Computed values

| compound | space group | method | density of states within about 0.4 eV of the Fermi level [states/eV per atom] |
|---|---|---|---|
| LaAuGa2 | R-3m, no. 166 | mBEEF | 0.443 |
| Rh2ZnIn5 | P42/m | BEEF-vdW | 0.336 |